DFT results

(10-10) La2Zn6Ge3 surface in P-62m, No. 189, t_film = 19.7 Å | BEEF-vdW | near-Fermi-level density of states (DOS, window half-width ≈ 0.2 eV): 0.281 states/eV per atom
Zr4C3Si in P6_3/mmc, No. 194, neutral H interstitial defect, 64-atom host supercell, chemical potentials taken from the elemental phases | HSE06 (remark: doubtful: it includes the strain energy of another functional's geometry) | defect formation enthalpy ΔHf: 0.24 eV
CdAs2 in I4_122, No. 98, Bi-for-As substitution, sublattice concentration 1/16 | HSE06 | computed largest gap near EF: 0.798 eV | computed E_LUMO − E_HOMO: 0.798 eV [experiment: undoped CdAs2 (I4122): band gap 1.0 eV (298 K)]
Y3PtNi8 in Cm | MS1 | near-Fermi-level density of states (DOS, window half-width ≈ 0.4 eV): 0.882 states/eV per atom
Fe2Co3Pd3 in P3m1, No. 156 | r²SCAN | V/N: 13.0 Å^3/atom
(010) YWB4 surface in Pbam, No. 55, t_film = 17.4 Å | r²SCAN | mean nearest-neighbor separation: 1.998 Å | slab thickness between the outermost nuclei: 15.85 Å | smallest interatomic separation: 1.683 Å
PbSn2HgTe4 in P2/m, No. 10, In-for-Sn substitution (site 2 of 2), with 25% indium | rev-vdW-DF2 | near-Fermi-level density of states (DOS, window half-width ≈ 0.4 eV): 0.406 states/eV per atom
NiAl2Ru2 in P4/m, No. 83 | PET-OMat-S (machine-learned potential) | polycrystalline shear modulus in the Voigt-Reuss-Hill approximation: 96.42 GPa | E_Hill: 247.7 GPa | stiffness matrix element C11: 314.2 GPa | stiffness matrix element C12: 110.4 GPa | stiffness matrix element C13: 152.7 GPa | stiffness matrix element C33: 263.6 GPa